* slab model of the monoclinic HfO₂ (-111) surface (P21/c, free-standing, 2 cation layers), with 4 H2O taken up on each face per 44 Å² cell: r2SCAN on r2SCAN+rVV10 geometries (remark: not checked against measurements) relative energy ΔE taking the bulk m-phase (P21/c) and isolated H₂O at 0 K as zero -286.6 meV per cation
* slab model of the orthorhombic Pca21 ZrO₂ (010) surface (free-standing, 2 cation layers), polar axis c, with 2 H2O taken up on each face per 27 Å² cell: r2SCAN+rVV10 (remark: not checked against measurements) relative energy ΔE taking the bulk m-phase (P21/c) and isolated H₂O at 0 K as zero -44.0 meV per cation, bulk energy of the parent phase with respect to monoclinic P21/c bulk 34.8 meV per cation
* a free-standing (-111) film of 8 cation layers cut from monoclinic (P21/c) Hf0.5Zr0.5O2, Hf and Zr in alternate planes, with 4 H2O taken up on each face per 44 Å² cell: r2SCAN on r2SCAN+rVV10 geometries (remark: not checked against measurements) relative energy ΔE taking the bulk m-phase (P21/c) and isolated H₂O at 0 K as zero -73.1 meV per cation